Simulation summary

Task: estimate the DFT-r2SCAN result for HfTiN$_{2}$ [P4/mmm, No. 123] (remark: metallic, and in good metals electrons carry most of the heat).
Answer: electronic thermal conductivity from the Wiedemann–Franz law at 300 K 31.00 W/mK, Debye average elastic wave velocity (v$_{m}$) 4.73 km s⁻¹, highest acoustic velocity v$_{max}$ over all propagation directions 7.94 km s⁻¹, minimum sound velocity over all directions 3.85 km s⁻¹, polycrystalline acoustic impedance 72.5 MRayl and minimum lattice thermal conductivity at 300 K (Cahill model) 1.41 W/mK